DFT results

Calculations on Mg2Zn4Se5Te (space group Cm) (-1% biaxial strain in the (100) plane) with GW (G0W0 from r2SCAN) yield a calculated smallest direct gap of 2.443 eV.

Calculations on Hf2TiSiO8 (space group P2/m, No. 10) with LDA yield a calculated smallest direct gap of 2.139 eV.

With DD-r2SCANH, we obtain for LiBaSr3B3N6 (space group R-3m) a calculated smallest direct gap of 5.199 eV.

Calculations on CdSn2ZnO4 (space group Imm2, No. 44) with HSE06+D3 yield a calculated smallest direct gap of 1.655 eV.